First-principles data

## Si-I, H(i)-Au(Si), charge -1, C1 but nearly Cs symmetry, local vibrational mode: the only one, mainly a stretch of Au-H
r2SCAN results
single-mode anharmonic fundamental ν_01: 1823 cm-1
anharmonic first-overtone frequency: 3540 cm-1
anharmonic fundamental frequency with H replaced by D: 1313 cm-1
anharmonic H/D frequency ratio: 1.388
anharmonic frequency shift relative to the harmonic value: -5.2 %